Simulation summary

Within r²SCAN, LiPaAsO in P4/nmm is found to have a DOS at the Fermi level of 0.30 per eV per atom.
Within r2SCAN+U+rVV10, Tl4CrBr7 in C2/m is found to have a cell volume per atom of 31.5 Å³ per atom.
Within r²SCAN, MoNi2Pd in P4/mmm is found to have an intensity reflection coefficient at 450 nm of 65 %, an intensity reflection coefficient at 550 nm of 64 %, an intensity reflection coefficient at 633 nm of 62 % and an intensity reflection coefficient at 650 nm of 63 %.
Within r2SCAN+U, Na4UMo4O16 in I41/a is found to have a net spin moment of 0.08 μ_B/atom.
CoNi2Sn4 in C2/m was studied in r²SCAN, where its intensity reflection coefficient at 450 nm equals 47 %, its intensity reflection coefficient at 550 nm equals 50 %, its intensity reflection coefficient at 633 nm equals 54 % and its intensity reflection coefficient at 650 nm equals 54 %.
Zr6NiGa2 in P-62m was studied in r²SCAN, where its mean Bader basin volume V_Bader of Zr equals 18.3 Å^3, its mean Bader basin volume V_Bader of Ni equals 21.0 Å^3 and its mean Bader basin volume V_Bader of Ga equals 24.4 Å^3.
Within r2SCAN+U+rVV10, CuMn2O6 in P-31m is found to have an ω_p of 2.31 eV, an rms Fermi velocity ⟨v_F²⟩^(1/2) of 3.25 ×10⁵ m/s, a resistivity–mean free path product (ρλ) of 31.2 ×10⁻¹⁶ Ω m², an ω_p,min of 1.78 eV, a ħω_p (max) of 2.53 eV and a ρ × λ (best axis) of 26.7 ×10⁻¹⁶ Ω m².
Within r2SCAN+rVV10, BaAgAuBi2 in P2_1/m is found to have a σ_abs/V for a small spherical nanoparticle in water at λ = 400–700 nm of 16 μm²/μm³ and a σ_abs/V for a small spherical nanoparticle in water at λ = 700–1350 nm of 6.9 μm²/μm³.